stannite-type Cu$_2$CdSiTe$_4$, cadmium-site scandium, on 1 of 4 sublattice sites / r²SCAN (remark: doubtful: the moment doesn't fit the electron count, so bands are partly filled on this k-mesh) / total spin magnetic moment of the cell 0.895 μB / largest local spin magnetic moment μ$_{spin}$ 0.440 μB
rutile-type silica, silicon-site rhenium, on 1 of 16 sublattice sites / WC / total spin magnetic moment of the cell 1 μB / largest local spin magnetic moment μ$_{spin}$ 0.565 μB
spinel cadmium indate, indium-site copper, on 1 of 8 sublattice sites / r²SCAN / total spin magnetic moment of the cell 2 μB / largest local spin magnetic moment μ$_{spin}$ 1.004 μB
MgZnSiO$_4$ [Pmc2$_1$, no. 26], magnesium-site lithium, on 1 of 4 sublattice sites / r²SCAN+D4 / total spin magnetic moment of the cell 1 μB / largest local spin magnetic moment μ$_{spin}$ 0.213 μB
Zr3Zn4Se [I4/mcm], Fe substituting for Zn, 1 in 16 / r²SCAN (remark: doubtful) / total spin magnetic moment of the cell 1.3 μB
413 MAX phase Ti$_4$AlN$_3$, nitrogen-site sulfur (site 2 of 2), with 4.17% sulfur / TM (remark: doubtful: the moment doesn't fit the electron count, so bands are partly filled on this k-mesh) / total spin magnetic moment of the cell 0.723 μB / largest local spin magnetic moment μ$_{spin}$ 0.055 μB
Cu2CoSnSe4 [I-42m], Pb substituting for Cu, 1 in 8 / r²SCAN+rVV10 (remark: doubtful) / total spin magnetic moment of the cell 0.003 μB / largest local spin magnetic moment μ$_{spin}$ 2.252 μB
RaCuB$_2$O$_5$ [C2, no. 5], copper-site aluminum, with 12.5% aluminum / DD-r²SCANH / total spin magnetic moment of the cell 6 μB / largest local spin magnetic moment μ$_{spin}$ 0.797 μB
In$_2$Al$_5$P$_4$Sb$_3$ [Cm, no. 8], indium-site tin (next to 4 P), with 10% tin / mBEEF / total spin magnetic moment of the cell 1 μB / largest local spin magnetic moment μ$_{spin}$ 0.180 μB
GeAs$_2$Te$_4$ [R-3m, no. 166], germanium-site titanium, on 1 of 4 sublattice sites / LDA / total spin magnetic moment of the cell 0.005 μB / largest local spin magnetic moment μ$_{spin}$ 0.005 μB
chalcopyrite AgInS2 [I-42d], Cr substituting for Ag, 1 in 8 / r²SCAN+rVV10 / total spin magnetic moment of the cell 4.926 μB / largest local spin magnetic moment μ$_{spin}$ 3.896 μB
Li$_4$WO$_5$ [P-1, no. 2], lithium-site cobalt (site 2 of 5), on 1 of 16 sublattice sites / r²SCAN+rVV10 / total spin magnetic moment of the cell 2 μB / largest local spin magnetic moment μ$_{spin}$ 2.101 μB